First-principles data

Formula  Symmetry  Functional  Alloy formation enthalpy from the P63mc parent compounds CdSe and ZnSe [meV/atom]
trigonal ZnCd5Se6  P31m  Stillinger-Weber (force field)  5.643